First-principles data

crystal; space group; system; theory; result
Pd3AuZn intermetallic; C2/c; -; GGA-PBEsol; formation energy per atom -0.28 eV atom⁻¹
ordered SrCaMg0.5Cd0.5P2; Cm; [100] axis strained uniaxially by +2%; r²SCAN; CBM effective mass 0.38 m_0
C10H8Cl2AgI2N2; P-1; (001)-plane biaxial strain: -1.2%; r2SCAN+D3(BJ); "longest Cl–X distance (X = first-shell neighbor) 2.738 angstrom; lattice strain perpendicular to the (001) planes 0.851 %"
ordered CdSe0.5Te0.5; P3m1; -; HSE; calculated band gap 1.02 eV